DFT results

UIr₂Ge₂ [I4/mmm] was studied in LDA (remark: not the ground state), where its magnetic moment per atom equals 0.41 μB/atom.
Within PBEsol, Ni5Co2Sn [I4/mmm] is found to have a C13 of 169.2 GPa, a C33 of 272.1 GPa, a C44 of 113.3 GPa, a highest spin moment of any atom of 1.717 Bohr magnetons and a ν (Hill average) of 0.313.